Compound, Space group, Theory, Formation energy [eV/atom]
Mo4NiNb, Cmmm, SevenNet-0 (machine-learned potential), -0.07
MnScCsBr6, P312, hybrid DFT (HSE06), -1.82